Calculated properties

TiTaFeCo (space group F-43m, no. 216), (001)-plane biaxial strain: -2% | LDA | net magnetic moment μ 0.1 μB/atom
FeRh3Ni3 (space group I4mm, no. 107) | HSE (remark: doubtful: the cell isn't fully relaxed) | net magnetic moment μ 1.3 μB/atom
La2Mn2O5 (space group Pbam), +3% shear strain between [001] and [010] | vdW-DF2 | net magnetic moment μ 0.8 μB/atom
HCoOCl (space group P63mc, no. 186), moments alternating up-down-up-down | HSE | net magnetic moment μ 0.0 μB/atom
VPt2S6 (space group R-3, no. 148), (10-11)-layered antiferromagnetic order | HISS (remark: doubtful: the run may have ended in a false, metastable or unconverged electronic or spin state) | net magnetic moment μ 0.0 μB/atom
Ag3RhCo6 (space group P3m1, no. 156), fixed Ir3RhCo6 cell | HSE | net magnetic moment μ 1.3 μB/atom
half-Heusler ErNiSb (space group F-43m), +1% biaxial strain in the (110) plane | HSE | net magnetic moment μ 1.0 μB/atom
FeP (space group I4/mmm, no. 139) | GGA-PBEsol | net magnetic moment μ 0.0 μB/atom
Nb2VC (space group P63/mmc, no. 194) | rSCAN | net magnetic moment μ 0.5 μB/atom
V2ZrPd4Ge2Si2 (space group Immm, no. 71) | HSE | net magnetic moment μ 0.5 μB/atom
Na2ScCrSe4 (space group P2/m, no. 10), 120° spin-spiral state | LDA | net magnetic moment μ 0.0 μB/atom
MnTcF6 (space group Fm-3m, no. 225), (001)-layered antiferromagnetic order | r²SCAN | net magnetic moment μ 0.0 μB/atom